Calculated properties

Formula & Symmetry & Case & Method & Result \\
\hline
orthorhombic B$_5$NbSc$_2$ & Cmcm & - & DFT-r2SCAN & net moment 0.0 μB per atom \\
rhombohedral Cr$_3$S$_8$Sn & R$\bar{3}$m & - & DFT-r2SCAN & mean ε2 of the transitions between bands from 800 to 2500 nm 11.0; mean absorption of a small sphere in water from 700 to 1350 nm 10.3 μm² per μm³; mean absorption of a small sphere in water from 400 to 700 nm 9.7 μm² per μm³ \\
KNaLi2Mg2Si2S8 & P-4 & - & r²SCAN+rVV10 & energy of formation -1.3 eV per atom \\
monoclinic S$_3$Ti & P2$_1$/m & - & r²SCAN+rVV10 & energy of formation -1.2 eV per atom \\
Ca2Bi2Te5 & P-3m1 & - & r²SCAN+rVV10 & energy of formation -1.0 eV per atom \\
Si2S & P63/mmc & - & HSE06+D3 & volume 21 Å³ per atom \\
monoclinic Cu$_2$MnO$_8$Ti$_2$ & C2/m & - & r²SCAN+U & shear modulus 66 GPa; Young's modulus 173 GPa \\
CsNb3O8 & P21/m & temperature: 300 & Boltzmann equation in r²SCAN & mean lattice thermal conductivity in r2SCAN at 300 K 1.28 W/(m K); lattice thermal conductivity in its worst direction at 300 K by the Boltzmann equation in r2SCAN 0.55 W/(m K); ratio of the best direction's lattice thermal conductivity to the worst's at 300 K by the Boltzmann equation in r2SCAN 3.38; mean width of the phonons, as a share of their frequency, at 300 K by the Boltzmann equation in r2SCAN 3.21 %; share of the lattice thermal conductivity that is tunnelling between modes at 300 K by the Boltzmann equation in r2SCAN 21.03 % \\